Computed values

Within r2SCAN meta-GGA, the cobalt aluminum oxide Co3AlO6 (#146) is found to have a calculated energy band gap of 1.6 eV.

La3AlCrS7 (P63) was studied in r2SCAN with independent particles and HSE06's gap, at long wavelengths, where its long-wavelength birefringence in the independent-particle approximation equals 0.357 and its zero-frequency IPA refractive index n(0) equals 2.59.

Bi4CuSnIr7Se11 (R3) (temperature: 600, bands: hse06, carriers: electrons, doping: 19) was studied in perturbation theory (r2SCAN), where its ε_inf specified in the AMSET settings equals 20.3.

Within Boltzmann equation in r2SCAN+U+rVV10, the lithium copper chloride LiCuCl4 (#14) is found to have a κ_C/(κ_P + κ_C) at T = 300 K (r2SCAN+U phonon BTE) of 11.85 %, a minimum over directions of the lattice thermal conductivity κ_l at 300 K from Boltzmann transport using r2SCAN with a Hubbard U correction of 0.59 W/(m·K), a lattice thermal conductivity anisotropy κ_max/κ_min at 300 K (r2SCAN+U, BTE) of 3.25, an average phonon linewidth-to-frequency ratio at 300 K from the Boltzmann transport equation with r2SCAN+U of 6.19 % and an orientation-averaged phonon thermal conductivity at T = 300 K from r²SCAN+U Boltzmann transport calculations of 1.43 W/(m·K).

nickel dioxide (NiO2) (#58) was studied in r2SCAN, with independent particles, where its film k at 365 nm equals 2.64 and its thin-film refractive index (n) at λ = 365 nm equals 2.73.

Ca4GeTe5 (#166) was studied in r2SCANh, where its magnetic moment per atom equals 0.0 μB per atom.

LiGa2 (Imma) was studied in r2SCAN meta-GGA, where its shear modulus equals 23 GPa and its modulus of elasticity equals 60 GPa.

Within a thermal average over PBEsol's bands (fitted to HSE06's, with spin-orbit coupling), NaSbTe2 (#166) (carriers: electrons) is found to have an electron conductivity mass m*_c from the HSE06 band structure of 0.183 m₀.

CaY6O6N2 (#225) was studied in r2SCAN, from the optical spectrum, where its plasma frequency of the conduction electrons equals 4.34 eV.

CSe2 (I-42d) was studied in r2SCAN+rVV10, where its V/N equals 19 Å3/atom.

Within r2SCAN+rVV10, Ag2CdGa12Te20 (R3) is found to have a crystallographic density D_x of 5.65 g/cm^3, a formation energy ΔE_cp relative to the most competing phases of 37 meV atom⁻¹ and a cohesive energy (E_coh) of 3.03 eV/atom.

GeSiBr (#164) (temperature: 300, bands: hse06, carriers: electrons, doping: 19) was studied in r2SCAN's bands fitted to HSE06's (with spin-orbit coupling), where its bandgap of the input band structure (HSE06 with SOC) equals 1.55 eV.

the calcium copper platinum oxide CaCuPt2O6 (#12) was studied in r2SCAN+U, where its shear modulus equals 73 GPa and its modulus of elasticity equals 194 GPa.

Within r2SCAN meta-GGA, the iron cobalt boride Fe5CoB2 (#119) is found to have a V/N of 10 Å3/atom.

Within phonons alone in r2SCAN, at 300 K, In2PS (#187) (spin-orbit: if heavy) is found to have an electron-phonon resistivity ρ_e-ph at T = 300 K of 32.57 μΩ cm and a conduction-electron mean free path at 300 K calculated with r2SCAN plus any correction for spin-orbit interaction of 7.6 nm.

Within r2SCAN, Reuss's bound at 300 K, Cu4Cd2Zn intermetallic (#148) is found to have a Reuss bulk modulus K_R at 300 K (r2SCAN) of 103.1 GPa.

NH4Br (P-43m) was studied in rev-vdW-DF2, where its magnetic moment per atom equals 0.0 μB per atom.

half-Heusler ScAuSn (F-43m) was studied in r2SCAN meta-GGA, where its magnetic moment per atom equals 0.0 μB per atom.

Ge2SiAs (R-3m) was studied in HSE06 hybrid DFT, where its calculated direct gap E_g^dir equals 0.47 eV.

Tl2Ta4O11 (C2/c) was studied in r2SCAN meta-GGA, where its magnetic moment per atom equals 0.0 μB per atom.

the magnesium indium arsenide Mg3In2As4 (#164) (temperature: 300) was studied in Boltzmann equation in PET-MAD, on a structure that the potential relaxed and DFT didn't, where its wave-like tunneling fraction of κ_L at 300 K from the Boltzmann transport equation with a machine learning potential equals 15.01 %, its proportion of heat-carrying phonon scattering due to 4-phonon interactions at 300 K (Peierls-Boltzmann equation, machine-learning force field) equals 20.3 %, its cutoff MFP giving half of the total lattice thermal conductivity at 300 K by the BTE with a machine-learned force field equals 6.9 nm, its lattice contribution to the a-axis thermal conductivity at 300 K (MLFF + BTE) equals 1.71 W/(m·K), its κ_ph,b (300 K, MLIP + BTE) equals 1.71 W/(m·K) and its lattice thermal conductivity along [001] at 300 K obtained by solving the BTE with MLIP force constants equals 0.57 W/(m·K).

Within r2SCAN meta-GGA, a (21-30) slab of TiV2Mo6 intermetallic (#162) is found to have a surface energy of 3.1 J m-2.

Bi2Ta3Nb3S12 (P321) (temperature: 300) was studied in r2SCAN meta-GGA, where its four-phonon (4ph) share of scattering among the phonons responsible for heat transport at 300 K from the Peierls–Boltzmann equation in r2SCAN equals 6.2 % and its phonon mean free path at which the normalized cumulative κ_L reaches 0.5 (BTE with r2SCAN, T = 300 K) equals 42.2 nm.

the gadolinium zirconium oxide Gd2ZrO5 (#63) was studied in r2SCAN meta-GGA, where its ΔH_f equals -3.7 eV/atom.

Within r2SCAN meta-GGA, Ta9Fe11Sb10 (P-4m2) is found to have a V/N of 17 Å3/atom.

Within r2SCAN meta-GGA, Ca4Sc2Pb2CO (#123) is found to have a magnetic moment per atom of 0.0 μB per atom.

the strontium calcium lead telluride SrCa2PbTe4 (#123) was studied in r2SCAN+rVV10 with the gap of HSE06, with independent particles, where its film k at 248 nm equals 1.90 and its thin-film refractive index (n) at λ = 248 nm equals 2.46.

Within r2SCAN+rVV10, Rb4NaEr2(SeO3)F9 (#160) is found to have a ΔH_f of -3.2 eV/atom.

Within HSE06+D3, the magnesium aluminum sulfide Mg2Al2S5 (#164) (temperature: 300) is found to have a HSE06 lattice thermal conductivity κ_lat in the c direction at 300 K from the phonon Boltzmann equation of 2.18 W/(m·K).

Within r2SCAN meta-GGA, a (100) slab of In4B9Se9 (#2) is found to have an IP of 5.2 eV.

the hafnium copper silicide HfCuSi (#139) was studied in r2SCAN meta-GGA, where its bulk modulus B_0 equals 160 GPa.

Within r2SCAN meta-GGA, a (331) slab of LiPtAl2 intermetallic (#225) is found to have a work function Φ of 3.7 eV.